[r2SCAN+rVV10//rev-vdW-DF2] elementary step *HCOOH → *CHOH + *O on Ir(211) in the presence of 1.6 adsorbed MeCp per nm², 1.82 nm² cell (remark: the same calculation in rev-vdW-DF2 missed its lab check on clean surfaces' barriers; the clean surface's cell may differ in width): TS energy shift, covered minus clean surface, gas-referenced = -0.04 eV
[rev-vdW-DF2] elementary step Rh(hfac)(CO)2* → Rh(hfac)(CO)* + CO* on Al-precovered Rh(211) (5.6 Al/nm²), 1.78 nm² cell, hfac: hexafluoroacetylacetonate (remark: this method missed its lab check on clean surfaces' barriers; it binds differently on the clean surface): TS energy shift, covered minus clean surface, gas-referenced = -1.44 eV
[RPBE//rev-vdW-DF2] reaction AlH(CH3)2* → Al(CH3)2* + H* on Al-terminated γ-TiAl(110) precovered with 7.3 I per nm², 1.37 nm² cell (remark: the layer has a lower arrangement that the search missed; the surface itself rearranges; counts from the reactant's rearranged layer; the search may have missed a lower arrangement of the layer; may include a further rebuilding of the surface; the barrier may be too low, as DFT didn't follow the whole path; it binds differently on the clean surface): TS energy shift, covered minus clean surface, gas-referenced = 1.01 eV
[RPBE//rev-vdW-DF2] reaction Ru(Me-amd)2(CO)2* → Ru(Me-amd)(CO)2* + Me-amd* on Ru(10-15) precovered with 1.8 Me-amd per nm², 1.69 nm² cell, Me-amd: N,N'-dimethylacetamidinate (remark: the barrier may be far too high, as the path may not begin at the reactant's lowest pose; it binds differently on the clean surface; the top lies below the separated reactants or products): TS energy shift, covered minus clean surface, gas-referenced = 2.76 eV
[rev-vdW-DF2] Cl loss from AlCl3* to give AlCl2* and Cl* on the Al-terminated (110) facet of Al3Ti already carrying 15.0 F adatoms per nm², 1.4 nm² cell (remark: this method missed its lab check on clean surfaces' barriers; the saddle has no imaginary mode on a rigid slab; the surface itself rearranges; counts from the reactant's rearranged layer; may include a further rebuilding of the surface; it binds differently on the clean surface): TS energy shift, covered minus clean surface, gas-referenced = 1.35 eV
[r2SCAN+rVV10//rev-vdW-DF2] decomposition of surface-bound HCOOH to surface-bound HCOO and H on Mo(110) with 4.5 coadsorbed N(CH3)2 per nm², 1.12 nm² cell (remark: the same calculation in rev-vdW-DF2 missed its lab check on clean surfaces' barriers; the barrier may be too high, as the path starts above the reactants' lowest state; the layer rearranges into a higher form than its reference, and a lower one may exist): TS energy shift, covered minus clean surface, gas-referenced = 0.64 eV
[optB88-vdW//rev-vdW-DF2] the reaction H2* + Cl* → HCl* + H* on Ni-terminated δ-Ni2Si(100) (axes b < a < c) precovered with 5.7 Cl per nm², 1.05 nm² cell (remark: the same calculation in rev-vdW-DF2 missed its lab check on clean surfaces' barriers; the clean surface's value is doubtful): TS energy shift, covered minus clean surface, gas-referenced = 0.30 eV
[rev-vdW-DF2] the reaction Ni(dmap)2* → Ni(dmap)* + dmap* on Al/Ni-terminated NiAl(110) precovered with 21.9 Ni per nm², 1.64 nm² cell, dmap: 1-dimethylamino-2-propoxide (remark: this method missed its lab check on clean surfaces' barriers; the program warned about an electronic state; the clean surface was searched harder than the layer; DFT didn't follow the whole path; it binds differently on the clean surface; the clean surface's value is doubtful): TS energy shift, covered minus clean surface, gas-referenced = -1.16 eV
[RPBE//rev-vdW-DF2] H loss from SiH3CH3* to give SiH2CH3* and H* on the Si-terminated (110) facet of Mo3Si already carrying 7.4 Br adatoms per nm², 1.35 nm² cell (remark: the layer rearranges into a higher form than its reference, and a lower one may exist; it binds differently on the clean surface): TS energy shift, covered minus clean surface, gas-referenced = 2.37 eV
[r2SCAN+rVV10//rev-vdW-DF2] reaction Si3H8* → SiH3SiH2* + SiH3* on Ru/Si-terminated CsCl-type RuSi(110) precovered with 7.2 Cl per nm², 0.97 nm² cell (remark: the same calculation in rev-vdW-DF2 missed its lab check on clean surfaces' barriers; the surface itself rearranges; the layer rearranges into a higher form than its reference, and a lower one may exist; the clean surface was searched harder than the layer; only an estimate, as no saddle converged): TS energy shift, covered minus clean surface, gas-referenced = 1.33 eV
[rev-vdW-DF2] surface step SiH3N(CH3)2(ads) → N(CH3)2(ads) + SiH3(ads) on Co/Si-terminated CoSi(100) with a preadsorbed CO coverage of 3.4 nm⁻², 1.17 nm² cell (remark: this method missed its lab check on clean surfaces' barriers; only an estimate, as no saddle converged; the clean surface's value is doubtful): TS energy shift, covered minus clean surface, gas-referenced = 0.00 eV
[rev-vdW-DF2] Si3H8* → SiH3SiH2SiH2* + H* on Ni/Si-terminated NiSi(111) with 1.9 EtCp/nm² preadsorbed, 1.54 nm² cell (remark: this method missed its lab check on clean surfaces' barriers; a lower path, on which other bonds change too, may exist; the clean surface's value is doubtful; the clean surface's cell may differ in width): TS energy shift, covered minus clean surface, gas-referenced = 0.65 eV